ordered Rb₁.₅KLi₀.₅Sb (R3̄m) was studied in mBJ, where its me* equals 0.25 mₑ. Within DFT-PBEsol, ordered Mg₀.₅Zn₁.₅MnSSe₂ (Cm) (cell parameters taken from MgZn₃Cd₂S₂Se₄) is found to have a me* of 0.11 mₑ. Within rev-vdW-DF2, Ge2S3H2 (R-3) (+1.5% biaxial strain in the (0001) plane, other dimensions held) is found to have a me* of 0.77 mₑ. Rb₂LiAuH₆ (I4/mmm) was studied in HSE12, where its me* equals 0.88 mₑ. ordered Cs₀.₅Li₀.₅O (C2/c) was studied in LAK, where its me* equals 1.73 mₑ. Within DFT-PBEsol, CuPS3 (P42/mnm) (at 1 GPa) (remark: doubtful: the result may have an error that comes from the set-up or the analysis) is found to have a me* of 1.84 mₑ. SrO₂ (C2/c) (strained +2.25% in shear between [010] and [001]) was studied in DFT-r2SCAN (remark: doubtful: the differences between the cells may be largely numerical noise or rounding), where its me* equals 1.05 mₑ. Li₂BaSiO₄ (I4̄2m) (-2% biaxial strain parallel to (100)) was studied in DFT-HSE06, where its me* equals 0.56 mₑ. BaAgAlF6 (P312) (at 1.5 GPa) was studied in DFT-r2SCAN, where its me* equals 0.61 mₑ. SnGeO₃ (P2₁/c) was studied in r2SCAN+rVV10, where its me* equals 0.56 mₑ. Ba2Ca2Sb2Se (I4/mmm) was studied in GLLB-SC, where its me* equals 0.30 mₑ. Within DFT-r2SCAN, AuAlS₂ (R3m) is found to have a me* of 0.18 mₑ. Within M06-SX, pyrite-type TiO₂ (Pa3̄) is found to have a me* of 0.76 mₑ. Experimentally, TiO2 (anatase, I41/amd) has an electron mass of 1 m_e (smallest effective mass, slightly oxygen-deficient). Within DFT-r2SCAN, La3NbO7 (Pnma) (remark: doubtful) is found to have a me* of 1.59 mₑ. C₁₀H₄Cl₂N₄S₄ (P2₁/c) was studied in TM, where its me* equals 1.45 mₑ. Within HLE16, CsSrBi (P4/nmm) is found to have a me* of 0.26 mₑ. Ag₄ScGaB₂S₈ (C2) was studied in DFT-PBEsol (remark: doubtful), where its me* equals 0.24 mₑ. CuGa₂PS₂ (I4̄m2) (uniaxial strain ε = +3% along [001]) was studied in DFT (LDA), where its me* equals 0.10 mₑ. Within r2SCAN+rVV10, ordered W₀.₂₅Mo₀.₇₅S₁.₅Se₀.₅ (Imm2) is found to have a me* of 0.62 mₑ. Sr₂SI₂ (R3̄m) was studied in BEEF-vdW, where its me* equals 0.85 mₑ. Within rev-vdW-DF2, AuTlCl₄ (C2/m) (cell parameters taken from AuTlBr₄) (remark: doubtful) is found to have a me* of 1.39 mₑ. Within DFT-PBEsol, rhombohedral perovskite KNbO₃ (-1.5% biaxial strain parallel to (112̄0)) is found to have a me* of 0.45 mₑ. Within DFT (LDA), C7H3ClN2O2 (P-1) (at 4.5 GPa) is found to have a me* of 4.27 mₑ. Within DFT (LDA), Li₂HgGeS₂Se₂ (Fmm2) (-1% biaxial strain parallel to (001)) is found to have a me* of 0.17 mₑ.